When In3Tm10Sb3 (space group P-62m) (anion: Sb) is calculated with r2SCAN+rVV10, the energy change on hydrolysis to give SbH3 is -1.36 eV per H₂O.